Simulation summary

r2SCAN ΔSCF on HSE06 geometries gives a Si atom (bonded to 1 Br at 2.22 Å and 3 Si at 2.32 to 2.40 Å; bonded to the added Br; 0.9 Å into the Si from the interface) at a Si dangling bond (backed by three Si, a model of the Pb1 centre) with added Br (charge 0; at the interface) in a stack of SiO2 on Si(001) (remark: atoms' shifts narrowly missed their lab check; one small model of the interface; the frozen core made Si's shifts 12% too large in test molecules) a core-level Si 2p binding-energy shift (relative to the mean line inside the Si without the defect) of 0.81 eV.
HSE06 ΔSCF gives a Si atom (bonded to 3 O at 1.58 to 1.59 Å and 1 F at 1.69 Å; bonded to the added F; 2.6 Å into the amorphous SiO2 from the interface at the Si face (0001) of 4H-SiC) at an O vacancy with added F (charge +1; 0.9 Å into the amorphous SiO2 from the interface at the Si face (0001) of 4H-SiC) in a stack of 4H-SiC/SiO$_2$ heterostructure formed on the polar faces (remark: atoms' shifts narrowly missed their lab check; one small model of the interface; the frozen core made Si's shifts 12% too large in test molecules) a core-level Si 2p binding-energy shift (relative to the same atom without the defect) of 1.85 eV.
r2SCAN ΔSCF on HSE06 geometries gives a Si atom (bonded to 1 F at 1.60 Å, 1 O at 1.65 Å, 1 Si at 2.31 Å and 1 Ge at 2.33 Å; bonded to the added F; 0.7 Å into the Si0.75Ge0.25 from the Si0.75Ge0.25/SiO2 interface at the channel's upper face) at a Si dangling bond (backed by one Ge, one O and one Si) with added F (charge 0; 0.2 Å into the Si0.75Ge0.25 from the Si0.75Ge0.25/SiO2 interface at the channel's upper face) in a stack of HfO$_2$/SiO$_2$/Si$_{0.75}$Ge$_{0.25}$(001) (channel strained to Si) (remark: atoms' shifts narrowly missed their lab check; one small model of the interface; the alloy is an ordered stand-in; the frozen core made Si's shifts 12% too large in test molecules) a core-level Si 2p binding-energy shift (relative to the same atom without the defect) of 0.92 eV.
HSE06 ΔSCF predicts that a Si atom (bonded to 1 O at 1.68 Å, 1 Ge at 2.41 Å and 2 Si at 2.41 to 2.58 Å; 1.4 Å from the defect's centre; 0.4 Å into the Si0.5Ge0.5 from the interface) at an O vacancy (charge 0; 0.7 Å into the amorphous SiO2 from the interface) in a stack of SiO$_2$ on Si$_{0.5}$Ge$_{0.5}$(001) biaxially strained to the Si lattice constant (remark: atoms' shifts narrowly missed their lab check; one small model of the interface; the alloy is an ordered stand-in; the frozen core made Si's shifts 12% too large in test molecules) has a core-level Si 2p binding-energy shift (relative to the same atom without the defect) of -0.45 eV.